gaseous VO(OH)2⁻ (triplet, anion of: dihydroxooxovanadium) was studied in PBE0-D3(BJ)//ωB97X-D3(BJ) (remark: the singlet is spin-contaminated, so the true gap may differ much), where its triplet-to-singlet electronic energy change equals 0.24 eV.
Within rev-vdW-DF2, the elementary step Al(CH3)3Cl* + ScCl2* → Al(CH3)2Cl* + Sc(CH3)Cl2* on Al/Sc-terminated Al3Sc(111) (remark: the saddle is only one stage's, and another may be higher; DFT didn't follow the whole path) is found to have a transition-state Al–C bond length for the bond being broken of 3.00 Å, a C···Sc distance in the TS geometry (bond making) of 2.29 Å, a magnitude of the imaginary vibrational wavenumber at the saddle point, slab kept rigid of 70 cm^-1, a net Bader charge of the adsorbate at the transition state of -0.60 e and a zero-point energy correction to the forward activation energy of -0.02 eV.
An O atom (bonded to 2 In, 1 Ga and 1 Zn; 3.45 Å from the defect) at an O vacancy (charge +2; the missing O was bonded to 2 In and 2 Zn; nearest metals Zn at 1.6 Å, Zn at 1.9 Å, In at 2.5 Å, In at 2.6 Å and Ga at 3.0 Å) in amorphous InGaZnO4 quenched at 270 K/ps was studied in r2SCAN meta-GGA (remark: not checked against measurements; a learned potential made the glass; includes a lasting rearrangement of the glass; without the cell's charged background, about 0.2 eV higher per unit of positive charge; with the core hole its sign may differ), where its ΔE_B(O 1s, initial state) with respect to the pristine-film O average equals 0.33 eV and its initial-state chemical shift of the O 1s XPS binding energy from the same atom's defect-free value equals -0.02 eV.
N(CH3)2 overlayer on θ-CuAl2(001) with Al termination (1.46 nm² cell) was studied in r²SCAN+rVV10//rev-vdW-DF2 (remark: not checked against measurements), where its Ē_f per adsorbate (θ = 0.7 nm⁻², zero of energy: CH4(g), NH3(g), H2(g)) equals 0.89 eV, its Ē_f per adsorbate (θ = 1.4 nm⁻², zero of energy: CH4(g), NH3(g), H2(g)) equals 1.02 eV, its Ē_f per adsorbate (θ = 2.1 nm⁻², zero of energy: CH4(g), NH3(g), H2(g)) equals 0.99 eV, its Ē_f per adsorbate (θ = 2.7 nm⁻², zero of energy: CH4(g), NH3(g), H2(g)) equals 1.08 eV, its Ē_f per adsorbate (θ = 3.4 nm⁻², zero of energy: CH4(g), NH3(g), H2(g)) equals 1.05 eV and its Ē_f per adsorbate (θ = 4.1 nm⁻², zero of energy: CH4(g), NH3(g), H2(g)) equals 1.07 eV.
Within transition-state theory on r²SCAN+rVV10, the reaction Si-Si + H2O → Si-OH + H-Si of one molecule with one Si-Si bond in hydrogenated amorphous silicon, with 10% H (modelled as H12Si108) (at one 2.34 Å bond picked as typical, with the attacked Si bonded to 4 Si, and the leaving Si to 4 Si at angles of 106°, 106° and 109° to the bond) (remark: not checked against measurements; a learned potential made the glass; other bonds change too; may be several orders of magnitude too high; the highest of 2 saddles; a higher saddle may lie on the way; no tunnelling or back reaction) is found to have an intrinsic rate constant at 25 °C with the molecule in place at the bond (log10 of the value in s⁻¹) of 0.1.
Within rev-vdW-DF2, the CH2C(CH)O/Ru(10-11) adsorption system is found to have a net charge of the adsorbed species by Bader analysis of -0.92 e, an adsorption-induced work function change at a coverage of one adsorbate per 0.93 nm² of -0.32 eV and a highest-frequency harmonic mode of the adsorbate of 3068 cm^-1.
Within BEEF-vdW on rescaled rev-vdW-DF2 geometries, Cu(100) with one Cu atom 3.6 Å below the surface replaced by Ga (remark: the same calculation in rev-vdW-DF2 missed its lab check on pure metals) is found to have a substitutional impurity formation energy (μ_Ga set by gaseous GaH3 minus 3/2 H2, μ_Cu by bulk solid Cu) of -1.72 eV and a segregation energy relative to the equivalent site 5.4 Å below the surface (negative if this site is favored) of 0.01 eV.
Within HISS, the peroxide state of self-trapped holes (charge +2) in amorphous In-Ga oxide with cation ratio In:Ga = 2:1 (on atoms within a few Å of an O site at the top of the valence band, originally bonded to In at 2.14 Å, In at 2.19 Å, In at 2.20 Å, In at 2.27 Å) (remark: a learned potential made the glass; not checked against measurements, and a related check on crystals missed; a single hole may be bound too weakly; one site in one model) is found to have a correlation energy U including structural relaxation of -0.85 eV.
The reaction SiCl2(g) + Cl* → SiCl3* (insertion in a surface bond) at a surface Si atom on Si0.5Ge0.5(001) 2×1, Cl-covered, strained to Si, −2.0% (2.36 nm² cell) was studied in r²SCAN+rVV10 (remark: one random arrangement of the alloy), where its transition-state interatomic distance of the Si–Si bond made in the reaction equals 2.78 Å, its transition-state interatomic distance of the Si–Cl bond made in the reaction equals 2.52 Å, its d(Si–Cl) at the TS (bond cleaved) equals 2.20 Å and its lower bound on the magnitude of the imaginary frequency at the transition state equals 81 cm^-1.
Bi at the Σ7 (321)[-111] symmetric tilt grain boundary in fcc Al (one solute atom per 1.19 nm²) was studied in r2SCAN meta-GGA (remark: only its sign was checked against measurements), where its Rice-Wang strengthening energy per solute atom (positive = strengthening, negative = embrittling), solute in its most stable site on either fracture surface equals -1.34 eV and its work of separation with solute minus that without, per area (solute at the most stable site of either fracture surface) equals -0.18 J m⁻².
Within PBEsol + Landauer transport, a symmetric Σ13(320) grain boundary in FCC Ag with tilt axis [001] (remark: the same calculation in r2SCAN missed its lab check) is found to have a RA of 0.125 fΩ m², an average probability of electron reflection of 10.1 % and an areal Landauer conductance of 0.8065 ×10¹⁵ S/m².
the gas-phase EI fragmentation pathway Sn(OH)4 + e⁻ → [Sn(OH)3]⁺ + OH + 2e⁻ was studied in CCSD(T)//ωB97X-D3(BJ) (remark: not checked against measurements), where its thermochemical threshold at 0 K equals 11.91 eV.
Within rev-vdW-DF2, the elementary step NiCl2* + SiCl3* → NiCl* + SiCl4* on Ni/Si-terminated NiSi(111) (remark: this method missed its lab check; a lower minimum lies just before the saddle; further bonds break past the saddle; the top lies below the separated reactants or products) is found to have a transition-state energy relative to the separately adsorbed reactants of 0.40 eV.
A random O atom in amorphous indium gallium zinc oxide with an atomic ratio of In:Ga:Zn = 1:3:2 (defect-free) was studied in r²SCAN with a full core hole (remark: such values missed their lab check; a learned potential made the glass), where its center of gravity of the O K-edge absorption between 528 and 548 eV, averaged over the 8 sites with 2 Ga and 1 Zn nearest neighbors (1 eV broadening, calibrated against the experimental ZnO peak) equals 538.72 eV, its centroid of the O K-edge X-ray absorption spectrum between 528 and 548 eV, broadened by 1 eV, aligned to the experimental peak of ZnO and averaged over the 6 sites where O is coordinated by 3 Ga equals 538.78 eV, its center of gravity of the O K-edge absorption between 528 and 548 eV, averaged over the 3 sites with 2 In and 1 Ga nearest neighbors (1 eV broadening, calibrated against the experimental ZnO peak) equals 538.28 eV and its mean O K-edge centroid energy for O bonded to 1 In, 1 Ga and 1 Zn (3 sites, 528–548 eV window, 1 eV broadening, calibrated against the experimental ZnO peak) equals 538.76 eV.
The reaction O-H* + MoCl5 → O-MoCl4* + HCl on (101) face of α-cristobalite (SiO2) bearing 4.9 single silanol groups per square nanometer (1.63 nm² cell, gas at 10 Pa) was studied in transition-state theory on r²SCAN+rVV10 (remark: this method missed its lab check on sticking probabilities; a higher saddle may lie on the way; includes a surface proton's move), where its Arrhenius E_a of the reaction from the adsorbed state at 250 °C equals 0.00 eV, its log10 of the forward prefactor in s⁻¹ at 250 °C, with the adsorbed state as the initial state equals 12.7 and its log10 of the surface reaction rate constant relative to the adsorbed state, k in s⁻¹, T = 250 °C equals 12.7.
Within ωB97X-D3(BJ), gaseous SnPhCl3⁻ (doublet, anion of: trichloro(phenyl)tin) is found to have a largest chlorine–tin–chlorine bond angle of 155 deg.
Within RPBE ΔSCF on r²SCAN+rVV10 geometries, an O atom (bonded to H and C) of gaseous methanol (MeOH) (isolated molecule) is found to have an O 1s core ionization energy (vacuum-level reference, calibrated using one measured peak) of 539.09 eV and an O 1s binding energy shift relative to O bonded to 2 H in gas-phase H2O of -0.81 eV.
Within RPBE on r²SCAN+rVV10 geometries, a short-circuited Ni(110)/Hf0.5Zr0.5O2(001)/Ni(110) capacitor with a polar Pca2_1 film (8 cation planes thick, ordered alloy, fcc Ni strained to fit the film, abrupt single-domain model, polarization counted from cubic fluorite) (remark: the same calculation in HSE06 missed its lab check) is found to have an electron Schottky barrier height with polarization pointing away from the interface of 1.70 eV, an n-type SBH (polarization into the interface) of 2.25 eV, a hole barrier height for polarization directed away from the interface of 2.47 eV and a p-type SBH (polarization into the interface) of 1.92 eV.
Within ωB97M-V//ωB97X-D3(BJ), gaseous NCO⁻ (anion of: the neutral radical of the isocyanato ligand) is found to have a ground-state spin multiplicity (2S + 1) of 1.
Within CCSD(T)//ωB97X-D3(BJ), the gas-phase reaction e + BHBr → BBr + H⁺ + 2e (remark: not checked against measurements) is found to have a thermochemical threshold at 0 K of 16.26 eV.
the gas-phase reaction RuOF4 → RuOF3 + F was studied in RPBE//PBE0-D3(BJ) (remark: not checked against measurements), where its reaction enthalpy Δ_rH at T = 298 K equals 306.2 kJ/mol.
One Kr atom in amorphous hydrogenated silicon carbonitride (a-SiCN:H) containing 21 at.% hydrogen (Si46N32C26H28 model) (at one cell's bottleneck, in a ring of 8 Si, 4 C and 4 N atoms, centred 1.57 Å from the nearest atom of the undisturbed glass, closest contact Kr to H 2.20 Å, at the transition state) was studied in r²SCAN+rVV10 (remark: the glass is a bond-switching model), where its QTAIM charge of Kr equals 0.00 e, its Δr_max of the host atoms equals 0.63 Å and its distortion energy of the glass matrix equals 1.13 eV.
Within ωB97M-V/SMD//B3LYP-D4, the aqueous cleavage of the Ge-H bond of GeH(GeH3)2-H (a cluster model of germanium) by HF (6 further explicit waters, etchant at 1 mol/L, direct path with no adduct) (remark: this method missed its lab check; ωB97M-V's barriers for Ge and SiGe are far above those from measured etch rates) is found to have a gas-phase electronic contribution to ΔG‡ at 25 °C of 99.7 kJ/mol, a continuum solvation contribution to the Gibbs energy of activation at 25 °C of -16.6 kJ/mol, a zero-point correction to the Gibbs free energy barrier at 25 °C of -1.0 kJ/mol, a thermal contribution to the activation enthalpy (excluding zero-point energy) at 25 °C of 1.5 kJ/mol and a −TΔS‡ at 25 °C of 53.3 kJ/mol.
I4/mmm Pt2Si(112) with 8.1 O atoms per nm², deposited at random and annealed (mean of 2 samples, 137 Å² surface cell) was studied in LAK + Boltzmann transport (remark: the same calculation in r2SCAN missed its lab check on pure metals), where its 1 - p (0 for a specular surface) equals 0.943, its surface-scattering contribution to the resistivity–thickness product per surface, thick-film limit, averaged over current directions equals 28.25 μΩ cm nm, its one surface's contribution to (ρ − ρ_0)d in a thick film with current along [11-1] equals 24.64 μΩ cm nm and its one surface's contribution to (ρ − ρ_0)d in a thick film with current along [1-10] equals 31.82 μΩ cm nm.
Within DD-RSH-CAM, a Ni interstitial in FeSi-type ruthenium monosilicide (remark: an unsure finite-size correction; a lower state may be missing; spin-orbit coupling matters here, and is left out; less sure for a partly filled d or f shell; a charge may not be stable; this method missed its lab check) is found to have a trap level E_t − E_v (0/2-) of 0.43 eV and a trap depth E_c − E_t (0/2-) of 0.04 eV.
a Pca2_1 ZrO2 (110) slab in vacuum (8 cation layers) (polar axis c, with 3 HCl taken up on each face per 37 Å² cell) was studied in one-shot HSE06 on r²SCAN+rVV10 orbitals and geometries (remark: not checked against measurements; sensitive to the arrangement of H; the k-mesh can miss a band edge), where its depth of the bulk conduction band minimum below the mean vacuum level of the two faces equals 3.80 eV.
Ir(acac)(CO)* → Ir(CO)* + acac* on Ir(211) (acac: acetylacetonate) was studied in rev-vdW-DF2 (remark: this method puts whole depositions too far uphill), where its Δ_rE for separately adsorbed species equals -0.47 eV.
Within transition-state theory on r²SCAN+rVV10, the reaction [C4H7O2]* + HfCl4 → Cl* + [C4H7O2]HfCl3 at a full inhibitor layer of butanoic acid (bound by nPrCOOH + NH2* → C4H7O2* + NH3; 4.3 per nm²) on amorphous Si3N4 with surface densities of 4.3 NH2 and 4.3 NH per nm² (1.16 nm² cell, gas at 10 Pa) (remark: not checked against measurements; a higher saddle may lie on the way; an unconfirmed saddle; its edge-sharing tetrahedra may be unusually reactive; one patch of a glass that a learned potential made; the separated products may be too high; the slab has a lower form; with estimated vibrations) is found to have a log10 of the net rate per site in s⁻¹ at 150 °C, for this reaction in the absence of competing ones of -22.9, a log10 of the net rate per site in s⁻¹ at 250 °C, for this reaction in the absence of competing ones of -18.7 and a log10 of the net rate per site in s⁻¹ at 350 °C, for this reaction in the absence of competing ones of -16.0.
the aqueous cleavage of the Al-O bond of Al(OH)2(H2O)-OSi(OH)3 (a cluster model of a silicate of Al) by oxalic acid (3 further explicit waters, etchant at 1 mol/L, a path on which the metal first binds the new group) was studied in ωB97M-V/C-PCM//B3LYP-D4 (remark: this method missed its lab check; the metal has fewer neighbors than in many solids, so may react far more easily than its film; the metal may hold too few waters; ωB97M-V's barriers on metals are below measured ones; forms with a further bridge, which can be much lower, were left out), where its Gibbs free energy of activation ΔG‡ at 25 °C for the greatest climb from the reactants or any previously reached minimum equals 65.6 kJ/mol and its decadic logarithm of the Eyring–Polanyi rate per bond in s⁻¹ at 25 °C with etchant at 1 mol dm⁻³ equals 1.3.
Within HSE06 on r²SCAN geometries, an O atom (bonded to 3 In; 3.94 Å from the defect) at interstitial H (charge +1; as a hydroxyl; nearest metals Ga at 2.4 Å, In at 2.4 Å, In at 2.7 Å, Zn at 2.8 Å and Zn at 3.0 Å) in amorphous indium gallium zinc oxide with an atomic ratio of In:Ga:Zn = 2:1:2 (remark: such values missed their lab check; a learned potential made the glass) is found to have a ¹⁷O quadrupolar coupling constant C_Q of 5.35 MHz.
A Ge-on-S substitution in 2H-molybdenum disulphide (with the pure elements as reservoirs) was studied in r²SCAN+rVV10 with HSE06 band edges (remark: not checked against measurements), where its formation energy with the Fermi level at midgap equals 3.03 eV and its defect charge state q (E_F at midgap) equals -1 e.
an isolated pair of neutral H and In atoms (lowest electronic state found, relative to the separate atoms) was studied in scalar-relativistic LDA (remark: not checked against measurements), where its interatomic potential energy U(r) at r = 0.6 Å equals 64.18 eV, its interatomic potential energy U(r) at r = 0.7 Å equals 38.33 eV, its interatomic potential energy U(r) at r = 0.8 Å equals 23.30 eV, its interatomic potential energy U(r) at r = 0.9 Å equals 13.96 eV, its interatomic potential energy U(r) at r = 1 Å equals 7.906 eV and its interatomic potential energy U(r) at r = 1.1 Å equals 3.910 eV.